amorphous phase of InGaZnO4 (270 K/ps quench), O atom (bonded to 1 In and 2 Ga; 3.84 Å from the defect) at an O vacancy (charge 0; the missing O was bonded to 2 In and 1 Ga; nearest metals Ga at 1.6 Å, In at 1.7 Å, In at 2.5 Å, In at 3.5 Å and In at 3.5 Å)
functional: DFT-r2SCAN
remark: not checked against measurements; a learned potential made the glass; with the core hole its sign may differ
O 1s binding energy shift without final-state effects, relative to the O average in the defect-free film: 0.01 eV
initial-state O 1s core-level binding energy shift relative to the same atom in the defect-free structure: -0.08 eV